Computed values

With DFT (r2SCAN), we obtain for an antimony dopant on a silicon site in α-quartz SiO2 in P3221, No. 154 (charge +1, atom: Si with 4 O at 1.60 to 1.67 Å, 3.2 Å from the defect) a QTAIM atomic charge of Si in the ground state of 3.23 e and a Bader charge difference Δq of Si (defective minus pristine crystal) of 0.00 e.